Simulation summary

* Mn$_{5}$FeAs$_{2}$Se$_{2}$ (P4mm, #99): r2SCAN meta-GGA bulk modulus B 27 GPa
* Li$_{3}$PSe$_{4}$ (Pmn2$_{1}$, #31): r2SCAN+rVV10 ρ$_{calc}$ 3.36 g cm⁻³, signed distance to the hull of all other phases (positive above) 27 meV per atom, atomization energy per atom 3.28 eV/atom
* In2Ge2O7 (Fd-3m): HSE06 hybrid DFT computed bandgap 3.1 eV; vs expt.: In2Ge2O7 (C2/m): band gap 4.43 eV
* HfTiN (Cmmm, #65): r2SCAN meta-GGA volume 14 A^3/atom
* Sc$_{3}$B$_{4}$S (R$\bar{3}$m, #166): r2SCAN meta-GGA enthalpy of formation -1.1 eV/atom
* CuZn4O5 (I-4), temperature: 300: Boltzmann equation in the hybrid HSE06 phonon ⟨Γ/ω⟩ at 300 K (HSE06, BTE) 3.40 %, off-diagonal share of the lattice thermal conductivity at 300 K in an HSE06 BTE calculation 9.00 %
* Mg$_{2}$TiO$_{3}$ (P$\bar{1}$, #2): r2SCAN meta-GGA volume 10 A^3/atom
* Ti2Te (P4/nmm): r2SCAN+rVV10 enthalpy of formation -0.5 eV/atom
* D023 HfAl$_{3}$, spin-orbit: if heavy: the Boltzmann equation for a metal (on r2SCAN's electron-phonon coupling, with PBEsol's spin-orbit correction) phonon-limited electrical resistivity at 300 K (r2SCAN, including any spin-orbit correction) 11.58 micro-ohm cm, r2SCAN electron-phonon resistivity at 300 K in the lowest-resistivity direction, including any SOC correction 9.66 micro-ohm cm, resistivity anisotropy ρ$_{max}$/ρ$_{min}$ (r2SCAN, with any spin-orbit correction) 1.99, electron MFP at 300 K (r²SCAN, incl. SOC correction if any) 16.7 nm, Drude scattering time τ at 300 K 20.0 fs, 300 K resistivity of 8-nm-wide square nanowires from r2SCAN, corrected for spin-orbit interaction where applicable 28.1 micro-ohm cm
* Sn2WS2 (P-6m2): vdW-DF-cx net magnetization 0.0 μ_B/atom
* Ga$_{2}$OF$_{4}$ (P$\bar{1}$, #2): r2SCAN meta-GGA bulk modulus B 98 GPa
* AgAs$_{2}$ (P2$_{1}$/c, #14), temperature: 600, bands: hse06, carriers: electrons, doping: 19: strained cells' levels (r2SCAN, without spin-orbit coupling) conduction-band deformation potential 3.1 eV
* Ga2Se5 (C2): r2SCANh (remark: without LO-TO splitting) highest phonon wavenumber at q = 0 (without LO–TO splitting) 310 cm^-1
* Ra$_{6}$LuAc(BO$_{3}$)$_{6}$ (R$\bar{3}$, #148), temperature: 300: r2SCAN meta-GGA r2SCAN-BTE phonon thermal conductivity at 300 K, maximised over all directions 0.89 W/(m·K), direction-averaged phonon thermal conductivity of the isotopically pure crystal at 300 K from the Boltzmann transport equation with r2SCAN 0.71 W/(m·K), four-phonon scattering rate of heat-carrying phonons normalized to their total rate at 300 K (Boltzmann equation, r2SCAN functional) 15.1 %, phonon mean free path at 50% cumulative lattice thermal conductivity at 300 K (BTE, r2SCAN) 7.6 nm, κ$_{ph}$,a (300 K, r2SCAN BTE) 0.62 W/(m·K), r2SCAN lattice thermal conductivity κ$_{L}$ in the b direction at 300 K from the phonon Boltzmann equation 0.62 W/(m·K)
* inverse spinel NiAl$_{2}$O$_{4}$ (Imma, #74), temperature: 300: Boltzmann equation in PET-OMat, on a structure that the potential relaxed and DFT didn't average phonon linewidth-to-frequency ratio at 300 K from the Boltzmann transport equation with a machine-learned interatomic potential 0.70 %, MLIP-BTE fraction of phonon thermal conductivity arising from intermode tunneling at 300 K 2.00 %, Γ$_{4ph}$/Γ$_{total}$ of heat-carrying modes (300 K, BTE, ML potential) 3.0 %, Λ at κ$_{cum}$/κ$_{L}$ = 0.5 (MLP-based phonon BTE, 300 K) 124.0 nm
* Ba7Bi8O24 (Pm-3m): r2SCAN meta-GGA bulk modulus B 121 GPa
* BaNi$_{3}$P$_{7}$ (Imm2, #44), element: Ba: r2SCAN, harmonic r2SCAN frequency of the lowest optical mode at Γ (negative values denote imaginary frequencies) 43 cm^-1, r2SCAN maximum zone-center phonon frequency without the nonanalytic correction 490 cm^-1, lowest r2SCAN vibrational frequency among modes that double the unit cell (negative for an imaginary mode) 18 cm^-1, r2SCAN most negative phonon frequency (0 if no imaginary modes) 0 cm^-1, phonon cutoff frequency from r2SCAN 490 cm^-1, ⟨ω$_{ph}$⟩ (r2SCAN) 224 cm^-1
* IrPtP3S (P21), temperature: 300: Boltzmann equation in r2SCAN r2SCAN direction-averaged lattice thermal conductivity κ$_{L}$ at 300 K 47.9 W/(m·K), minimum principal component of κ$_{ph}$(300 K) from the BTE at the r²SCAN level 45.40 W/(m·K), lattice thermal conductivity anisotropy ratio κ$_{max}$/κ$_{min}$ at 300 K (BTE, r2SCAN) 1.11, mean relative phonon linewidth at 300 K (BTE, r2SCAN) 0.19 %, wave-like tunneling fraction of the lattice thermal conductivity at 300 K from the Boltzmann transport equation with r2SCAN 0.09 %
* BiTh$_{3}$Te$_{2}$ (P$\bar{3}$m1, #164), spin-orbit: if heavy: the Boltzmann equation for a metal (on r2SCAN's electron-phonon coupling, with PBEsol's spin-orbit correction) ρ$_{ph}$(300 K) 21.86 micro-ohm cm, r2SCAN electron-phonon resistivity at 300 K in the lowest-resistivity direction, including any SOC correction 21.55 micro-ohm cm, resistivity anisotropy ρ$_{max}$/ρ$_{min}$ (r2SCAN, with any spin-orbit correction) 1.04, electron MFP at 300 K (r²SCAN, incl. SOC correction if any) 10.6 nm, Drude momentum relaxation time of electrons at 300 K in r2SCAN, with any spin-orbit coupling correction included 15.4 fs, 300 K resistivity of 8-nm-wide square nanowires from r2SCAN, corrected for spin-orbit interaction where applicable 47.1 micro-ohm cm
* ordered Ge$_{0.5}$Si$_{0.5}$S$_{2}$ (I$\bar{4}$, #82): r2SCAN+rVV10 enthalpy of formation -0.6 eV/atom
* Hf$_{5}$Si$_{3}$ (I4/mcm, #140): r2SCAN meta-GGA shear modulus μ 62 GPa, Young's modulus of elasticity 163 GPa
* NaZnAs (P4/nmm, #129): HSE06 hybrid DFT volume 21 A^3/atom
* Pd$_{5}$P$_{8}$S$_{2}$ (P2$_{1}$/c, #14): HSE06 hybrid DFT computed bandgap 1.3 eV
* Sc$_{3}$N$_{2}$ (P$\bar{3}$m1, #164): r2SCAN meta-GGA electrical resistivity due to phonon scattering at 300 K in the direction of highest conductivity, calculated with r²SCAN 15.11 micro-ohm cm, maximum-to-minimum directional resistivity ratio from the r²SCAN functional 5.63, resistivity due to phonon scattering at 77 K, calculated with Ziman's formula 0.88 micro-ohm cm, temperature coefficient of the phonon-limited resistivity at 300 K in r2SCAN 0.481 % per K, Drude mean free time of electrons at 300 K from the r2SCAN functional 22.1 fs, ħω_p (r²SCAN) 3.26 eV
* Pb3Bi2Te6 (C2/m): r2SCAN+rVV10 enthalpy of formation -0.3 eV/atom
* Ga$_{3}$AsS$_{3}$ (Cm, #8): r2SCAN meta-GGA high-frequency dielectric constant ε$_{∞}$ (r2SCAN) 6.60
* PbGeTeSe (R3m): HSE06 hybrid DFT computed bandgap 1.0 eV
* BaCu$_{3}$S$_{3}$ (P6$_{3}$/mmc, #194), spin-unpolarized: r2SCAN+rVV10 ρ$_{calc}$ 5.29 g cm⁻³, atomization energy per atom 4.20 eV/atom, D(E$_{F}$) 0.476 per eV per atom
* TlNbO$_{2}$F$_{2}$ (Pc, #7): r2SCAN+rVV10 mean refractive index change per unit pressure 20.11 10⁻³ per GPa, largest stress-optical coefficient 138.1 per TPa, largest longitudinal-mode acousto-optic figure of merit 125.48 10⁻¹⁵ s³/kg, maximum Brillouin figure of merit n⁷p²/(ρv) 1077.8 10⁻⁹ m² s/kg
* SiO$_{2}$ (P2$_{1}$2$_{1}$2$_{1}$, #19): r2SCAN meta-GGA net magnetization 0.0 μ_B/atom
* ZnBeS2 (P-4m2): G0W0 with spin-orbit coupling computed bandgap 4.6 eV
* In4Sn2RuSi2O9 (I4/mmm): r2SCANh optical dielectric constant 5.59, lowest Γ-point optical vibrational wavenumber 56 cm^-1, highest Γ-point phonon frequency including LO–TO splitting 911 cm^-1